InYTeSe (R3m), T/K = 300
functional: r2SCAN+rVV10
lattice component of thermal conductivity (κ$_l$): 0.94 W/m·K
phonon thermal conductivity of the isotopically pure crystal: 0.94 W/m·K
phonon thermal conductivity for a grain size of 100 nm: 0.73 W/m·K
lattice component of thermal diffusivity: 0.72 mm²/s
volumetric heat capacity at constant volume: 1.30 MJ/(m³ K)
heat-capacity-weighted anharmonic linewidth (% of frequency): 4.3

cobalt arsenide sulfide (P2$_1$3), T/K = 600
functional: DFT-r2SCAN
lattice component of thermal conductivity (κ$_l$): 13 W/m·K
phonon thermal conductivity of the isotopically pure crystal: 13 W/m·K
phonon thermal conductivity for a grain size of 100 nm: 8.8 W/m·K
lattice component of thermal diffusivity: 4.8 mm²/s
volumetric heat capacity at constant volume: 2.79 MJ/(m³ K)
heat-capacity-weighted anharmonic linewidth (% of frequency): 0.59

ordered HfSe$_{1.5}$S$_{0.5}$ (P$\bar{3}$m1), T/K = 300
functional: r2SCAN+rVV10
lattice thermal conductivity κ$_L$ in the a direction: 10 W/m·K
b-axis lattice thermal conductivity: 10 W/m·K
lattice thermal conductivity along [001]: 2.3 W/m·K

MgCaSrSbP (Cmc2$_1$), T/K = 600
functional: r2SCAN+rVV10
lattice thermal conductivity κ$_L$ in the a direction: 2.2 W/m·K
b-axis lattice thermal conductivity: 1.2 W/m·K
lattice thermal conductivity along [001]: 1.3 W/m·K

SnBiSbO$_6$ (P$\bar{3}$1c), T/K = 300
functional: DFT-r2SCAN
lattice thermal conductivity κ$_L$ in the a direction: 6.2 W/m·K
b-axis lattice thermal conductivity: 6.2 W/m·K
lattice thermal conductivity along [001]: 5.0 W/m·K

Rh2(SeO3)3 (P63/m), at 300 K
functional: DFT-r2SCAN
lattice component of thermal conductivity (κ$_l$): 6.9 W/m·K
phonon thermal conductivity of the isotopically pure crystal: 7.0 W/m·K
phonon thermal conductivity for a grain size of 100 nm: 3.6 W/m·K
lattice component of thermal diffusivity: 3.2 mm²/s
volumetric heat capacity at constant volume: 2.16 MJ/(m³ K)
heat-capacity-weighted anharmonic linewidth (% of frequency): 1.8

double perovskite OsLa$_2$LiO$_6$, T/K = 300
functional: DFT-r2SCAN
lattice thermal conductivity κ$_L$ in the a direction: 3.5 W/m·K
b-axis lattice thermal conductivity: 2.4 W/m·K
lattice thermal conductivity along [001]: 3.6 W/m·K

Al$_6$C$_3$N$_2$ (R$\bar{3}$m), T/K = 300
functional: DFT-r2SCAN
lattice thermal conductivity κ$_L$ in the a direction: 45 W/m·K
b-axis lattice thermal conductivity: 45 W/m·K
lattice thermal conductivity along [001]: 27 W/m·K

3R-molybdenum sulfoselenide, T/K = 600
functional: r2SCAN+rVV10
lattice component of thermal conductivity (κ$_l$): 23 W/m·K
phonon thermal conductivity of the isotopically pure crystal: 24 W/m·K
phonon thermal conductivity for a grain size of 100 nm: 13 W/m·K
lattice component of thermal diffusivity: 11 mm²/s
volumetric heat capacity at constant volume: 2.08 MJ/(m³ K)
heat-capacity-weighted anharmonic linewidth (% of frequency): 0.55

Sn$_2$MnZnO$_6$ (R3), T/K = 600
functional: r2SCAN+U
lattice thermal conductivity κ$_L$ in the a direction: 3.4 W/m·K
b-axis lattice thermal conductivity: 3.4 W/m·K
lattice thermal conductivity along [001]: 2.5 W/m·K

Fe$_3$CaO$_5$ (Cmcm), T/K = 600
functional: r2SCAN+U
lattice component of thermal conductivity (κ$_l$): 3.1 W/m·K
phonon thermal conductivity of the isotopically pure crystal: 3.1 W/m·K
phonon thermal conductivity for a grain size of 100 nm: 2.7 W/m·K
lattice component of thermal diffusivity: 0.84 mm²/s
volumetric heat capacity at constant volume: 3.64 MJ/(m³ K)
heat-capacity-weighted anharmonic linewidth (% of frequency): 6.7

LiRbSe (P4/nmm), T/K = 300
functional: r2SCAN+rVV10
lattice thermal conductivity κ$_L$ in the a direction: 2.8 W/m·K
b-axis lattice thermal conductivity: 2.8 W/m·K
lattice thermal conductivity along [001]: 1.4 W/m·K

marcasite-type osmium diphosphide, T/K = 600
functional: DFT-r2SCAN
lattice component of thermal conductivity (κ$_l$): 18 W/m·K
phonon thermal conductivity of the isotopically pure crystal: 18 W/m·K
phonon thermal conductivity for a grain size of 100 nm: 10 W/m·K
lattice component of thermal diffusivity: 6.8 mm²/s
volumetric heat capacity at constant volume: 2.66 MJ/(m³ K)
heat-capacity-weighted anharmonic linewidth (% of frequency): 1.1

ZnLaSbS (R$\bar{3}$m), T/K = 300
functional: r2SCAN+rVV10
lattice component of thermal conductivity (κ$_l$): 2.5 W/m·K
phonon thermal conductivity of the isotopically pure crystal: 2.5 W/m·K
phonon thermal conductivity for a grain size of 100 nm: 1.8 W/m·K
lattice component of thermal diffusivity: 1.7 mm²/s
volumetric heat capacity at constant volume: 1.49 MJ/(m³ K)
heat-capacity-weighted anharmonic linewidth (% of frequency): 2.3

Ba$_7$Cl$_2$F$_{12}$ (P$\bar{6}$), T/K = 300
functional: DFT-r2SCAN
lattice thermal conductivity κ$_L$ in the a direction: 1.0 W/m·K
b-axis lattice thermal conductivity: 1.0 W/m·K
lattice thermal conductivity along [001]: 1.2 W/m·K

InBi$_3$Se$_6$ (R3m), T/K = 300
functional: r2SCAN+rVV10
lattice thermal conductivity κ$_L$ in the a direction: 1.3 W/m·K
b-axis lattice thermal conductivity: 1.3 W/m·K